Computed values

Formula & Symmetry & Case & Theory & Result \\
\hline
Nb4Mo & I4/m & - & r²SCAN+rVV10 & density of states within about 0.2 eV of the Fermi level 1.117 states/eV per atom \\
beta1-Cu$_3$Al & - & - & r2SCAN & density of states within about 0.2 eV of the Fermi level 0.255 states/eV per atom; mean Fermi velocity 12.29 10⁵ m/s \\
Zr2NbCN & C2 & - & PBEsol & density of states within about 0.2 eV of the Fermi level 0.365 states/eV per atom \\
alpha-TiPt & - & sheared by +3.38% between the [100] and [010] axes & PBEsol & density of states within about 0.2 eV of the Fermi level 0.987 states/eV per atom; mean Fermi velocity 3.408 10⁵ m/s; energy relative to the unstrained cell 4.069 meV/atom; shear stress 2.505 GPa \\
monoclinic Ti$_2$Cr$_2$C$_3$ & C2/m & - & HSE06 & density of states within about 0.2 eV of the Fermi level 0.470 states/eV per atom \\
TaWGeSi3 & P4mm & +0.8% biaxial strain in the (100) plane & r²SCAN+SOC & density of states within about 0.2 eV of the Fermi level 0.215 states/eV per atom \\
tetragonal LaRh$_2$Si$_2$N & I4/mmm & - & PBEsol & density of states within about 0.2 eV of the Fermi level 0.378 states/eV per atom; shear modulus (Hill average) 78.79 GPa; Young's modulus (Hill average) 206.2 GPa; elastic constant C11 251.0 GPa; elastic constant C12 144.1 GPa; elastic constant C13 121.0 GPa \\
VZn3 & P63/mmc & - & TM & density of states within about 0.2 eV of the Fermi level 0.401 states/eV per atom; spin polarisation near the Fermi level 1.15 %; largest spin moment on one atom 0.975 μB \\
α-tin & Fd$\bar{3}$m & uniaxial ε_[001] = +1.6%, ε$_⊥$ = 0 & TM & density of states within about 0.2 eV of the Fermi level 0.044 states/eV per atom; energy relative to the unstrained cell 0.901 meV/atom; uniaxial stress, positive in tension 1.009 GPa \\
Ba2PdCu & R3m & - & PBEsol & density of states within about 0.2 eV of the Fermi level 0.905 states/eV per atom; mean Fermi velocity 3.172 10⁵ m/s; shear modulus (Hill average) 7.43 GPa; Young's modulus (Hill average) 19.75 GPa; elastic constant C11 48.28 GPa; elastic constant C12 22.39 GPa \\
rhombohedral Ag$_2$Ga$_3$Al$_3$ & R32 & - & LDA & density of states within about 0.2 eV of the Fermi level 0.329 states/eV per atom \\
L12 PtNi3 & Pm-3m & +1.5% biaxial strain in the (001) plane & r2SCAN & density of states within about 0.2 eV of the Fermi level 1.238 states/eV per atom; mean Fermi velocity 2.944 10⁵ m/s; spin polarisation near the Fermi level -74.67 %; largest spin moment on one atom 0.894 μB; energy relative to the unstrained cell 4.840 meV/atom; mean in-plane stress, positive in tension 4.118 GPa \\